Computed values

Within DFT-HSE06, Sn substituting for In (site 1 of 2) in InGaAs2 (I-42m) (1 in 8) (remark: doubtful: it includes the strain energy of another functional's geometry) is found to have a ΔE_sub of 1.30 eV.

An arsenic dopant on a sulfur site (As(S)) (next to 3 Pb and 2 Sn) in lead tin sulfide (Pb3SnS4) (Amm2) (1 out of 12) was studied in DFT (LDA) (remark: doubtful), where its total spin moment per cell equals 0.003 μ_B and its largest on-site spin moment equals 0.000 μ_B.

Within PBEsol+D3(BJ), Zn3S2Se (1 1 0) (Cmc2_1) (3.8 Å thick) is found to have an E_vac − E_VBM of 6.21 eV.

Within DFT-r2SCAN, a tantalum dopant on a zirconium site (Ta(Zr)) in Sc2ZrAl6 intermetallic (P6/mmm) (1 out of 6) is found to have a ΔE_sub of 1.41 eV.

Within DFT-PBEsol, In substituting for Si in Sc3SiC (Pm-3m) (25% In) is found to have a density of states N(E) averaged over approximately EF ± 0.4 eV of 0.360 states/eV per atom.

Hg8STe7 (Fmm2) was studied in DFT-r2SCAN, where its computed HOMO-LUMO gap equals 0.000 eV.

Within DFT-r2SCAN, TiSiGe (Fdd2) is found to have a density of states N(E) averaged over approximately EF ± 0.2 eV of 0.345 states/eV per atom.

Within PET-OMat-S (machine-learned potential), a neutral cadmium-site vacancy (V(Cd)) (site 2 of 3) in cadmium mercury zinc sulfide (Cd3Hg2ZnS6) (P3m1) (48-atom simulation cell, with respect to the elemental phases) is found to have a formation energy of 3.22 eV.

Within DFT-HSE06, a neutral Cu vacancy in Hf2TiCu4Si4 (C2/m) (33-atom cell, from the pure elements) (remark: doubtful: it includes the strain energy of another functional's geometry) is found to have a formation energy of 0.56 eV.

Within HSEsol, the (010) surface of Pd2Se3 (Pbcn) (13.0 Å film) is found to have a density of states N(E) averaged over approximately EF ± 0.2 eV of 0.414 states/eV per atom.

A neutral silicon-site vacancy (v(Si)) in vanadium gallium silicide (V5Ga2Si) (Fmmm) (32-atom simulation cell, with respect to the elemental phases) was studied in DFT (LDA) (remark: doubtful: it includes the strain energy of another functional's geometry), where its formation energy equals 5.06 eV.

Within SevenNet-0 (machine-learned potential), a neutral arsenic-site vacancy (V(As)) in HgBa2AsSb (P-1) (30-atom simulation cell, with respect to the elemental phases) is found to have a formation energy of 1.06 eV.

AlHgCdCuS4 (I-4) was studied in DFT (LDA), where its computed E_gap equals 0.61 eV.

Within DFT-PBEsol, a cobalt dopant on a nickel site (Co(Ni)) in Nb3Ni intermetallic (Pm-3n) (1 out of 8) is found to have a density of states N(E) averaged over approximately EF ± 0.4 eV of 1.119 states/eV per atom.

Within HISS, a (1 1 0) slab of V3Rh2 intermetallic (I4/mmm) (8.3 Å thick) is found to have a density of states N(E) averaged over approximately EF ± 0.2 eV of 0.774 states/eV per atom.

Within DFT-PBEsol, a zinc dopant on a gallium site (Zn(Ga)) (10-fold site) in ScIr2Ga4 intermetallic (R-3m) (1 out of 16) is found to have a density of states N(E) averaged over approximately EF ± 0.4 eV of 0.457 states/eV per atom.